DFT results

amorphous MoO3 surface bearing 4.1 OH groups per square nanometer, a model of the native oxide on Mo metal, reaction O-H* + MoCl5 → O-MoCl4* + HCl at a full inhibitor layer of butylphosphonic acid (bound by BuPO3H2 + OH* → PC4H10O3* + H2O; 3.4 per nm²), less one molecule per cell,, 1.46 nm² supercell | r2SCAN+rVV10 (remark: not checked against measurements; includes a rearrangement of the surface; one patch of a glass that a learned potential made; the reference layer relaxed to a lower form) | reaction energy from the separated reactants to the separated products: -0.10 eV
bare tungsten(110), reaction MoCp2H2 → C10H11Mo* + H* (by C-H scission; MoCp2H2 = bis(cyclopentadienyl)dihydridomolybdenum) at a full inhibitor layer of butanethiol (bound by BuSH → C4H9S* + ½ H2; 6.1 per nm²), less one molecule per cell,, 1.48 nm² supercell | r2SCAN+rVV10 (remark: not checked against measurements; the inhibitors move aside, over an unknown barrier; the reference layer relaxed to a lower form) | reaction energy to the adsorbed products, relative to the separated reactants: -0.08 eV
bare ruthenium(0001), reaction Ru(tmm)(CO)3 → Ru(tmm)(CO)3* (between the inhibitors; Ru(tmm)(CO)3 = tricarbonyl(trimethylenemethane)ruthenium) at a full inhibitor layer of FC6H4NH2 (bound by FC6H4NH2 → C6H5NF* + ½ H2; 2.5 per nm²), less one molecule per cell,, 1.57 nm² supercell | rev-vdW-DF2//r2SCAN+rVV10 (remark: not checked against measurements) | reaction energy to the adsorbed products, relative to the separated reactants: -1.38 eV
amorphous SiO2 with 4.1 OH per nm², reaction [C8H17O3P]H* + MoCl5 → [C8H17O3P]MoCl4* + HCl at a full inhibitor layer of octylphosphonic acid (bound by OctPO3H2 + OH* → PC8H18O3* + H2O; 4.1 per nm²), less one molecule per cell,, 1.45 nm² cell | HSE06-D3(BJ)//r2SCAN+rVV10 (remark: not checked against measurements; a chelated product may be lower; one patch of a glass that a learned potential made; the reference layer relaxed to a lower form; the slab has a lower form) | reaction energy from the separated reactants to the separated products: 0.86 eV
TiN(111), with a full layer of O in the places of the next N, and H on one O in three, carrying the product of O-H* + MoCp2H2 → O-MoH(C5H5)2* + H2, reaction MoH(C5H5)2* + H2 → MoH2(C5H5)2* + H* (with that H on an atom that held the fragment), 0.93 nm² cell | optB88-vdW//r2SCAN+rVV10 (remark: not checked against measurements; a product has no bond to the surface, and might desorb; other bonds change too; the precursor's own reaction is doubtful; the reference surface relaxed to a lower form) | reaction energy from the separated reactants to the adsorbed products, with the surface annealed: -1.49 eV
disordered RuO2 layer on Ru(0001), with 3.8 OH per nm² (a model of ruthenium's native oxide), reaction HfCp2Cl2 → Hf(C5H5)Cl2* + C5H5* (with further changes of bonds; HfCp2Cl2 = dichlorobis(cyclopentadienyl)hafnium), 1.57 nm² cell | RPBE//r2SCAN+rVV10 (remark: not checked against measurements; its electronic state is in doubt; one patch of a glass that a learned potential made; other bonds change too) | reaction energy to the adsorbed products, relative to the separated reactants: 1.08 eV
Si(100)-(2×1), with one NH2 and one H on each dimer, and every NH2 on the same side of the row, reaction Si-H* + Hf(NEtMe)4 → Si-Hf(NEtMe)3* + HNEtMe (Hf(NEtMe)4 = tetrakis(ethylmethylamido)hafnium), 1.18 nm² cell | ωB97M-V//r2SCAN+rVV10 (remark: not checked against measurements) | reaction energy to the adsorbed products, relative to the separated reactants: -0.45 eV | reaction energy from the separated reactants to the separated products: 0.02 eV | energy of the separated products relative to the separated reactants, with surface annealing: -0.46 eV | energy of desorption of the volatile product: 0.48 eV
amorphous Ta2O5 with 4.7 OH per nm², carrying the product of O-H* + Ru(cymene)(chd) → O-Ru(cymene)(chd·H)*, reaction Ru(cymene)(chd·H)* + H2 → RuH(cymene)(chd·H)* + H* (with that H on an atom that held the fragment), 1.27 nm² cell | optB88-vdW//r2SCAN+rVV10 (remark: not checked against measurements; a product has no bond to the surface, and might desorb; one patch of a glass that a learned potential made; other bonds change too; the slab has a lower form) | reaction energy to the adsorbed products, relative to the separated reactants: -0.28 eV
amorphous HfO2 surface with an OH density of 6.7 nm⁻², reaction O-H* + HfCl4 → O-HfCl3* + HCl at a full inhibitor layer of 1,2,4-triazole (bound by triazole + OH* → C2H2N3* + H2O; 4.2 per nm²), less one molecule per cell,, 1.19 nm² supercell | HSE06-D3(BJ)//r2SCAN+rVV10 (remark: not checked against measurements; one patch of a glass that a learned potential made; other bonds change too) | reaction energy from the separated reactants to the separated products: -0.68 eV
bare molybdenum(110), reaction Ta(NtBu)(NMe2)3 → C10H26N4Ta* + H* (by C-H scission; Ta(NtBu)(NMe2)3 = (tert-butylimido)tris(dimethylamido)tantalum) at a full inhibitor layer of (dimethylamino)trimethylsilane (bound by SiMe3(NMe2) → SiC5H14N* + ½ H2; 2.0 per nm²), 1.54 nm² supercell | optB88-vdW//r2SCAN+rVV10 (remark: not checked against measurements; a product has no bond to the surface, and might desorb) | reaction energy to the adsorbed products, relative to the separated reactants: 0.02 eV
bare copper(111), reaction Hf(MeCp)2Me2 → Hf(MeCp)2Me* + Me* (Hf(MeCp)2Me2 = dimethylbis(methylcyclopentadienyl)hafnium) at a full inhibitor layer of butanethiol (bound by BuSH → C4H9S* + ½ H2; 6.1 per nm²), 1.48 nm² supercell | rev-vdW-DF2//r2SCAN+rVV10 (remark: not checked against measurements; a product has no bond to the surface, and might desorb; a surface atom is drawn up, over an unknown barrier) | reaction energy to the adsorbed products, relative to the separated reactants: 1.95 eV
AlN(0001), with NH2 on three in four of the top Al atoms and NH3 on the rest, carrying the product of Mo(MeCp)(CO)2(NO) → Mo(MeCp)(CO)(NO)* + CO, reaction Mo(MeCp)(CO)(NO)* + H2 → MoH(CO)(NO)* + MeCpH, 1.00 nm² supercell | optB88-vdW//r2SCAN+rVV10 (remark: not checked against measurements; other bonds change too; the polar slab has an unscreened field; the reference surface relaxed to a lower form) | reaction energy to the adsorbed products, relative to the separated reactants: 0.97 eV | energy of desorption of the volatile product: 0.86 eV
β-Si3N4(0001) with 6.0 OH and 6.0 NH per nm², carrying the product of O-H* + Ru(EtCp)(dmpd) → O-Ru(EtCp)* + Hdmpd, reaction Ru(EtCp)* + H2 → RuH* + EtCpH, 1.50 nm² cell | rev-vdW-DF2//r2SCAN+rVV10 (remark: not checked against measurements; the reference surface relaxed to a lower form; the slab has a lower form) | reaction energy to the adsorbed products, relative to the separated reactants: 0.14 eV
amorphous Si2N2O with 1.7 NH2, 3.4 OH and 3.4 NH per nm², reaction N-H* + Ru(PhEt)(Et-chd) → N-Ru(PhEt)(Et-chd·H)* (Ru(PhEt)(Et-chd) = (1-ethyl-1,4-cyclohexadiene)(ethylbenzene)ruthenium), 1.18 nm² cell | ωB97M-V//r2SCAN+rVV10 (remark: not checked against measurements; its edge-sharing tetrahedra may be unusually reactive; one patch of a glass that a learned potential made; the slab has a lower form) | reaction energy to the adsorbed products, relative to the separated reactants: 0.14 eV
amorphous WO3 with an OH density of 4.1 nm⁻², as a model of native W oxide, reaction O-H* + MoO2Cl2 → O-MoO2Cl* + HCl at a full inhibitor layer of butylphosphonic acid (bound by BuPO3H2 + OH* → PC4H10O3* + H2O; 1.4 per nm²), less one molecule per cell,, 1.46 nm² supercell | HSE06-D3(BJ)//r2SCAN+rVV10 (remark: not checked against measurements; one patch of a glass that a learned potential made) | reaction energy to the adsorbed products, relative to the separated reactants: -0.44 eV | reaction energy from the separated reactants to the separated products: -0.28 eV
Si0.5Ge0.5(100) with OH on each dimer's Si and H on its Ge, on alternate sides of the row, reaction O-H* + MoCl5 → O-MoCl4* + HCl at a full inhibitor layer of (dimethylamino)trimethylsilane (bound by SiMe3(NMe2) + H* → SiC3H9* + C2H7N; 3.3 per nm²), less one molecule per cell,, 1.22 nm² supercell | optB88-vdW//r2SCAN+rVV10 (remark: not checked against measurements; one random arrangement of the alloy) | reaction energy to the adsorbed products, relative to the separated reactants: -1.13 eV | reaction energy from the separated reactants to the separated products: -0.93 eV
bare C54-TiSi2(001) slab, reaction C4H9S* + H2O → BuSH + OH* at a full inhibitor layer of butanethiol (bound by BuSH → C4H9S* + H*; 5.1 per nm²), 1.57 nm² supercell | optB88-vdW//r2SCAN+rVV10 (remark: r2SCAN+rVV10 missed its lab check on layers' densities and losses; the slab has a lower form) | reaction energy to the adsorbed products, relative to the separated reactants: -0.12 eV | reaction energy from the separated reactants to the separated products: 0.84 eV | energy of the separated products relative to the separated reactants, with surface annealing: 0.89 eV | energy of desorption of the volatile product: 0.96 eV
bare Pt(111), reaction HfCp(NMe2)3 → Hf(C5H5)(NMe2)2* + NMe2* (HfCp(NMe2)3 = (cyclopentadienyl)tris(dimethylamido)hafnium), 1.07 nm² cell | r2SCAN+rVV10 (remark: not checked against measurements; its electronic state is in doubt; other bonds change too) | reaction energy to the adsorbed products, relative to the separated reactants: -3.31 eV
m-ZrO2(-111) hydroxylated with 4.5 bridging OH nm⁻², reaction [C2H5O]* + MoCl5 → Cl* + [C2H5O]MoCl4 at a full inhibitor layer of ethanol (bound by EtOH + OH* → C2H5O* + H2O; 4.5 per nm²), 1.33 nm² supercell | rev-vdW-DF2//r2SCAN+rVV10 (remark: not checked against measurements) | reaction energy from the separated reactants to the separated products: -0.54 eV
bare rhodium(111), reaction MoO2Cl2 → MoOCl2* + O*, 0.99 nm² supercell | rev-vdW-DF2//r2SCAN+rVV10 (remark: not checked against measurements; its electronic state is in doubt; r2SCAN+rVV10's magnetism here may be an artefact) | reaction energy to the adsorbed products, relative to the separated reactants: -1.46 eV
wz-CoO(0001) with 5.7 bridging OH nm⁻², as a model of the native oxide on cobalt, reaction [C4H9O3P]* + MoCl5 → Cl* + [C4H9O3P]MoCl4* at a full inhibitor layer of butylphosphonic acid (bound by BuPO3H2 → PC4H10O3* + H*; 2.8 per nm²), less one molecule per cell,, 1.40 nm² supercell | rev-vdW-DF2//r2SCAN+rVV10 (remark: not checked against measurements; an electron may have moved between the precursor and the surface; in the adsorbed product the ligand only bridges to the surface; the reference layer relaxed to a lower form; this method nearly closes the oxide's gap) | reaction energy to the adsorbed products, relative to the separated reactants: -1.75 eV